Computed values

the reaction MoO2F* → MoOF* + O* on Mo(110); rev-vdW-DF2 (remark: this method puts whole depositions too far uphill); reaction energy relative to isolated adsorbed species, without coadsorbate interactions: -0.43 eV